Calculated properties

a mean-field microkinetic model on optB88-vdW//rev-vdW-DF2 (worse than guessing on published processes) predicts that thermal ALD of Ir on Ir(211) using Ir(CH2CHCH2)(CO)3 and O2 (doses: 10 Pa for 2 s then 100 Pa for 10 s, with 5 s purges) (remark: this model missed its lab check; every site acts as a step edge in the model; the precursor already loosens a ligand as it lands; the model has no sink for the precursor's carbon, so any that stays limits growth; crowding rests on a rough rule; self-limited growth, with solid C favoured; growth that counts as self-limited may still rise with the dose) has a net Ir growth per cycle (200 °C) of 0.71 atoms/nm².